TaBeB (P-6m2); r2SCAN; calculated band gap 0.0 eV
orthorhombic NaGe₃N₄ (Pbca); HSE06; calculated band gap 3.6 eV
RbCuS (P63/mmc); HSE06; calculated band gap 1.5 eV
KTlSn2O6 (Fm-3m); r2SCAN+rVV10; calculated band gap 0.0 eV